* Hf2V2GeSi [P4mm]: GGA-PBE density of states N(E) averaged over approximately EF ± 0.4 eV 0.483 states/eV per atom
* Rb2SbBr6(1 1 1) slab [Fm-3m], 12.3 Å slab: GGA-PBEsol mean nearest-neighbor separation 2.888 Å, height difference between the highest and lowest nuclei in the film 9.160 Å, shortest interatomic distance d_min 2.675 Å